DFT (PBE) run on half-Heusler RuSbTi finished: E_f = -0.43 eV atom⁻¹
r2SCAN meta-GGA run on B2NbRh2 in Cc, #9 finished: E_f = -0.61 eV atom⁻¹
r2SCAN meta-GGA run on Ac3Bi2Sb in P-3m1 finished: E_f = -1.37 eV atom⁻¹
r2SCAN meta-GGA run on BrIV in Pnma, #62 finished: E_f = -1.03 eV atom⁻¹
DFT (PBE) run on BRhZr in P-62m, #189 finished: E_f = -0.81 eV atom⁻¹
r2SCAN+U run on potassium dititanate in Fdd2, #43 finished: E_f = -2.81 eV atom⁻¹
r2SCAN+U run on CrMn3O6 in Ia-3, #206 finished: E_f = -2.13 eV atom⁻¹
r2SCAN meta-GGA run on Li2MnSSe in I212121, #24 finished: E_f = -1.26 eV atom⁻¹
r2SCAN meta-GGA run on BC3Li in Fmmm, #69 finished: E_f = -0.22 eV atom⁻¹
r2SCAN meta-GGA run on YNiSi2 in Cmcm finished: E_f = -0.69 eV atom⁻¹
DFT (PBE) run on beryllium oxide in P63/mmc, #194, ISPIN = 1 finished: E_f = -2.63 eV atom⁻¹ [measured: BeO (P63mc): formation enthalpy -143.1 kcal/mol (298 K)]
r2SCAN meta-GGA run on Al2LiPr in Cmcm, #63 finished: E_f = -0.24 eV atom⁻¹
r2SCAN+rVV10 run on Y7Te8I5 in Cm finished: E_f = -1.61 eV atom⁻¹
r2SCAN meta-GGA run on Cu3MoO6 in P-1, #2 finished: E_f = -1.26 eV atom⁻¹
DFT (PBE) run on BaF2 in P63mc finished: E_f = -3.80 eV atom⁻¹ [measured: BaF2 (Fm-3m): formation enthalpy -1207.1 kJ/mol (298 K)]
HSE06 hybrid DFT run on B2F2O3Sr in P31m, #157 finished: E_f = -3.07 eV atom⁻¹